dissociation of adsorbed RhCl3 into RhCl2* and Cl* on the Al/Rh-terminated (110) surface of RhAl at a Cl precoverage of 5.9 nm⁻², in-plane cell area 1.01 nm²
functional: r2SCAN+rVV10//rev-vdW-DF2
remark: the same calculation in rev-vdW-DF2 missed its lab check on clean surfaces' barriers; the saddle has no imaginary mode on a rigid slab; any barrier to entering the layer is left out
E_TS − E(gas-phase reactant): -3.17 eV

surface reaction MoO2Br2* → MoO2Br* + Br* on silicon-terminated tetragonal MoSi2(112) precovered with 4.0 N(CH3)2/nm², in-plane cell area 1.24 nm²
functional: r2SCAN+rVV10//rev-vdW-DF2
remark: the same calculation in rev-vdW-DF2 missed its lab check on clean surfaces' barriers; the saddle has no imaginary mode on a rigid slab; the surface itself rearranges; any barrier to entering the layer is left out
E_TS − E(gas-phase reactant): -2.85 eV

the reaction Si3H8* → SiH3SiHSiH3* + H* on Si-terminated IrSi(011) (axes b < a < c) precovered with 2.5 CH2CHCH2 per nm², 1.57 nm² cell
functional: r2SCAN+rVV10//rev-vdW-DF2
remark: the same calculation in rev-vdW-DF2 missed its lab check on clean surfaces' barriers; the layer rearranges into a higher form than its reference, and a lower one may exist
E_TS − E(gas-phase reactant): 0.35 eV

reaction Ni(dmap)2* → Ni(CH3N(CH3)CHCH(CH3)O)(dmap)* + H* on Ni/Si-terminated NiSi(111) precovered with 3.9 CH3 per nm², 1.54 nm² cell, dmap: 1-dimethylamino-2-propoxide
functional: optB88-vdW//rev-vdW-DF2
remark: the same calculation in rev-vdW-DF2 missed its lab check on clean surfaces' barriers; the layer rearranges into a higher form than its reference, and a lower one may exist
E_TS − E(gas-phase reactant): -0.70 eV

SiBr2(CH3)2* → SiBr2CH3* + CH3* on W(110)
functional: RPBE//rev-vdW-DF2
remark: the path may rise further; only an estimate, as no saddle converged; further bonds break past the saddle
E_TS − E(gas-phase reactant): 0.93 eV

reaction Pt(CH3)3(Cp)* → Pt(CH3)2(Cp)* + CH3* on Si-terminated PtSi(011) (axes b < a < c) precovered with 17.7 Pt per nm², in-plane cell area 1.58 nm²
functional: optB88-vdW//rev-vdW-DF2
remark: the same calculation in rev-vdW-DF2 missed its lab check on clean surfaces' barriers; the barrier may be far too high, as the path may not begin at the reactant's lowest pose
E_TS − E(gas-phase reactant): -1.05 eV

loss of one H atom from adsorbed Ru(CH2CHCHCH2)(CO)3 to the Ru(0001) surface, leaving Ru(CH2CHCHCH)(CO)3* and H*, at a NH precoverage of 7.5 per nm², in-plane cell area 1.59 nm²
functional: RPBE//rev-vdW-DF2
remark: the layer has a lower arrangement that the search missed
E_TS − E(gas-phase reactant): 0.97 eV

N2H4* → 2 NH2* at an Rh(211) surface covered beforehand by 1.7 (EtCp) per square nanometre, in-plane cell area 1.78 nm²
functional: RPBE//rev-vdW-DF2
remark: any barrier to entering the layer is left out
E_TS − E(gas-phase reactant): -0.40 eV

reaction Mo(PhMe)2* → Mo(cyclo[C(CH2)CHCHCHCHCH])(PhMe)* + H* on Mo(110) precovered with 9.1 CO per nm², in-plane cell area 1.75 nm²
functional: r2SCAN+rVV10//rev-vdW-DF2
remark: the same calculation in rev-vdW-DF2 missed its lab check on clean surfaces' barriers; any barrier to entering the layer is left out
E_TS − E(gas-phase reactant): -2.08 eV

Co(CH2CHCH2)(CO)3(a) → Co(CH2CHCH2)(CO)2(a) + CO(a) on Si-terminated CoSi2(111) with 2.7 adsorbed N(CH3)2 per nm², in-plane cell area 1.49 nm²
functional: r2SCAN+rVV10//rev-vdW-DF2
remark: the same calculation in rev-vdW-DF2 missed its lab check on clean surfaces' barriers; the path may rise further; any barrier to entering the layer is left out; only an estimate, as no saddle converged
E_TS − E(gas-phase reactant): -0.49 eV

Ni(CO)4(a) → Ni(CO)3(a) + CO(a) on Si-terminated NiSi2(111) with 5.2 adsorbed CH3 per nm², in-plane cell area 1.15 nm²
functional: optB88-vdW//rev-vdW-DF2
remark: the same calculation in rev-vdW-DF2 missed its lab check on clean surfaces' barriers; any barrier to entering the layer is left out
E_TS − E(gas-phase reactant): 0.15 eV

the reaction BH3* → BH2* + H* on Ir(111) precovered with 7.8 Cl per nm², 1.03 nm² cell
functional: RPBE//rev-vdW-DF2
remark: the search may have missed a lower arrangement of the layer; any barrier to entering the layer is left out; the saddle is mainly another motion than the bond's breaking; further bonds break past the saddle; the top lies below the separated reactants or products
E_TS − E(gas-phase reactant): -0.93 eV

reaction Cu(hfac)2* → Cu(hfac)* + hfac* on Al-terminated θ-CuAl2(001) precovered with 21.9 Cu per nm², 1.83 nm² cell, hfac: hexafluoroacetylacetonate
functional: optB88-vdW//rev-vdW-DF2
remark: the same calculation in rev-vdW-DF2 missed its lab check on clean surfaces' barriers; the surface itself rearranges; counts from the reactant's rearranged layer; the layer is metastable; only an estimate, as no saddle converged
E_TS − E(gas-phase reactant): -2.96 eV

reaction SiH3N(CH3)2* → N(CH3)2* + SiH3* on Si-terminated MnP-type RhSi(011) (axes b < a < c) precovered with 7.6 Cl per nm², in-plane cell area 1.58 nm²
functional: RPBE//rev-vdW-DF2
remark: any barrier to entering the layer is left out
E_TS − E(gas-phase reactant): 1.81 eV

reaction Sc(Me-amd)Cp2* → Sc(cyclo[CCHCHCHCH])(Me-amd)(Cp)* + H* on Al/Sc-terminated Al3Sc(111) precovered with 6.9 H per nm², 2.03 nm² cell, Me-amd: N,N'-dimethylacetamidinate
functional: RPBE//rev-vdW-DF2
remark: the surface itself rearranges; the search may have missed a lower arrangement of the layer
E_TS − E(gas-phase reactant): 1.86 eV

surface step Co(CO)3(NO)(ads) → Co(CO)3(ads) + NO(ads) on Co/Si-terminated CoSi(100) with a preadsorbed H coverage of 12.8 nm⁻², in-plane cell area 1.17 nm²
functional: RPBE//rev-vdW-DF2
remark: the layer rearranges into a higher form than its reference, and a lower one may exist; only an estimate, as no saddle converged; further bonds break past the saddle
E_TS − E(gas-phase reactant): 2.04 eV